Computed values

Mg2Zn5FeSe4Te4 (P3m1) (far pair) was studied in LDA, where its total spin magnetic moment of the cell equals 8.001 μB and its largest atomic spin magnetic moment equals 3.127 μB.

Within r2SCAN+rVV10, Fe substituting for Ge in GeCu2O4 (C2/c) (1 in 4) is found to have a total spin magnetic moment of the cell of 4 μB and a largest atomic spin magnetic moment of 3.448 μB.

Within vdW-DF, a neutral vacant vanadium site in K2BaMnV2O8 (P-3m1, trigonal) (28-atom supercell) is found to have a total spin magnetic moment of the cell of 5 μB and a largest atomic spin magnetic moment of 3.144 μB.

A hafnium-on-indium substitution (site 2 of 3) in ZnIn3AsSe4 (P1, triclinic) (sublattice concentration 1/12) was studied in PBEsol0 (remark: doubtful), where its total spin magnetic moment of the cell equals 0.500 μB and its largest atomic spin magnetic moment equals 0.259 μB.

A neutral vacant bromine site (3-fold site) in Cs3Li2Br5 (Imm2, orthorhombic) (30-atom supercell) was studied in vdW-DF2, where its total spin magnetic moment of the cell equals 1.011 μB and its largest atomic spin magnetic moment equals 0.022 μB.

Within AM05, a neutral vacant lithium site in KNaLi2S2 (P4mm, tetragonal) (24-atom supercell) is found to have a total spin magnetic moment of the cell of 1 μB and a largest atomic spin magnetic moment of 0.243 μB.

Within HSE06, a strontium-on-sodium substitution in NaBC (P6_3/mmc, hexagonal) (7.14% Sr substitution) (remark: doubtful) is found to have a total spin magnetic moment of the cell of 0.000 μB and a largest atomic spin magnetic moment of 0.000 μB.

Within rVV10, P substituting for S in LuSBr (Pmmn) (1 in 8) is found to have a total spin magnetic moment of the cell of 1 μB and a largest atomic spin magnetic moment of 0.500 μB.

A neutral vacant neptunium site in rock-salt neptunium monosulfide (32-atom supercell) was studied in PBEsol (remark: doubtful), where its total spin magnetic moment of the cell equals 59.14 μB.

Within PBEsol, a neutral vacant aluminum site (site 3 of 5) in GaAl7N8 (Amm2, orthorhombic) (48-atom supercell) (remark: doubtful) is found to have a total spin magnetic moment of the cell of 0.398 μB and a largest atomic spin magnetic moment of 0.042 μB.

A neutral Si-on-Br antisite in a sheet of Ac2SiBr2 (35-atom cell) was studied in r2SCAN+D4 (remark: doubtful: the moment doesn't fit the electron count, so bands are partly filled on this k-mesh), where its total spin magnetic moment of the cell equals 1.5 μB and its largest atomic spin magnetic moment equals 0.033 μB.

A neutral O vacancy (site 5 of 5) in NiSe2V2O10 (P-1) (30-atom cell) was studied in PBEsol, where its total spin magnetic moment of the cell equals 4 μB and its largest atomic spin magnetic moment equals 1.395 μB.